Simulation summary

When HgBeTe2 (I-42d) is calculated with HSEsol, the theoretical E_gap is 1.94 eV.
We ran r2SCAN on the (021) face of Sr4V4O11 (Pm) and found that its surface energy γ is 0.98 J m-2.
When V6RhCu (Pm-3) is calculated with r2SCAN with the coupling to phonons, the Sommerfeld constant γ from r2SCAN is 26.78 mJ/(mol K²).
We ran HSE06, on the structure from r2SCAN+rVV10 on BaBS3 (P1) and found that its ε∞ (HSE06) is 4.25.
We ran PBEsol on In2S (P-3m1) and found that its logarithmic average phonon frequency ω_log is 8.4 meV, its London penetration depth λL in the clean limit is 50 nm, its intrinsic coherence length ξ0 is 120 nm, its spread of SC gap Δ(k) over the FS is 28 % and its λ⟨ω²⟩ is 148 meV².
We ran PBEsol on Hg2GeSiAs4 (I-4) and found that its mean atomic volume is 24.5 Å^3/atom.
We ran r2SCAN+rVV10 on Ba2SrO3 (Immm) and found that its theoretical E_gap is 2.49 eV.
When Mo2N (I41/amd) is calculated with r2SCAN, the bulk modulus is 319 GPa. Experiment gives Mo2N (phase not stated) a bulk modulus of 301 GPa.